First-principles data

compound; system; functional; remark; segregation energy relative to a substitutional site in bulk RuAl (negative = favorable segregation) [eV]
sulfur substituting for aluminum at the Σ7 (321)[-111] symmetric tilt grain boundary in CsCl-type RuAl; substituting for Al 2.2 Å from the boundary plane, one solute atom per 1.00 nm²; r²SCAN; not checked against measurements; -0.58